Calculated properties

Calculations on ScIn2Al3N6 (P31m) with LAK (remark: doubtful: it includes the strain energy of another functional's geometry) yield an InAlN2–ScAlN2 mixing energy (P3m1 endmembers as reference) of -3.122 meV atom⁻¹.